r2SCAN gives Bi2Ti4O11 [C2/m] (+2% biaxial strain in the (001) plane) a ΔE vs. the undeformed cell of 8.340 meV atom⁻¹ and a mean in-plane stress σ_∥ (positive = tensile) of 5.386 GPa.

r2SCAN gives RuN2 [Pnnm] (+1.5% uniaxial strain along [001]) a ΔE vs. the undeformed cell of 2.307 meV atom⁻¹ and a σ (uniaxial, tension positive) of 5.509 GPa.

r2SCAN predicts that MgMoN2 [P63/mmc] (+1.6% uniaxial strain along [11-20]) has a ΔE vs. the undeformed cell of 3.760 meV atom⁻¹ and a σ (uniaxial, tension positive) of 7.932 GPa.

PBEsol predicts that Ag2SiS3 [Cc, #9] (-1% uniaxial strain along [010]) has a ΔE vs. the undeformed cell of 0.420 meV atom⁻¹ and a σ (uniaxial, tension positive) of -0.650 GPa.